harmonic transition-state theory on RPBE//rev-vdW-DF2 predicts that the bond scission of adsorbed CH₃CHCHC that gives CH₂CHCHC* and H* on molybdenum (110) has a log10 of the forward rate constant in s⁻¹ (200 °C) of 8.0, a log10 of the forward rate constant in s⁻¹ (300 °C) of 8.8, a log10 of the forward rate constant in s⁻¹ (400 °C) of 9.4 and a log10 of the backward rate constant in s⁻¹ (300 °C, per site at unit coverages) of 3.9.

harmonic transition-state theory on RPBE//rev-vdW-DF2 predicts that the reaction cyclo[CH2CH2CH2CH2CH2CH]* → cyclo[CH2CH2CH2CH2CHCH]* + H* on Al-terminated γ-TiAl(110) has a log10 of the forward rate constant in s⁻¹ (200 °C) of 0.7, a log10 of the forward rate constant in s⁻¹ (300 °C) of 2.9, a log10 of the forward rate constant in s⁻¹ (400 °C) of 4.4 and a log10 of the backward rate constant in s⁻¹ (300 °C, per site at unit coverages) of 1.2.